CaSiO3 [P21/c]
functional: DFT-r2SCAN
energy above hull: 30 meV/atom
cohesive energy: 6.30 eV/atom
density: 3.15 g/cm³
experimental value: CaSiO3 (wollastonite, triclinic, P-1): density = 2.915 g/cm³

LaRhIrAs2 [P4/nmm]
functional: DFT-r2SCAN
elastic constant (C11): 227 GPa
elastic constant (C12): 98.5 GPa
elastic constant (C13): 121 GPa
elastic constant (C33): 232 GPa
elastic constant (C44): 66.9 GPa
elastic constant (C66): 49.2 GPa

La6PtAs2Se3 [C2/m]
functional: r2SCAN+rVV10
states at the Fermi level per eV per atom of its element (La 5d): 0.80
states at the Fermi level per eV per atom of its element (La 4f): 0.091
states at the Fermi level per eV per atom of its element (Pt 5d): 0.093
states at the Fermi level per eV per atom of its element (As 4s): 0.001
states at the Fermi level per eV per atom of its element (As 4p): 0.076
states at the Fermi level per eV per atom of its element (Se 4p): 0.066

NbVMn [Imma]
functional: DFT-r2SCAN
field gradient Vzz (Nb): 2.40 ×10²¹ V/m²
field gradient's asymmetry (Nb): 0.39
quadrupole coupling size (Nb): 18.6 MHz
highest NQR line (Nb): 3.06 MHz
field gradient Vzz (V): 1.43 ×10²¹ V/m²
field gradient's asymmetry (V): 0.31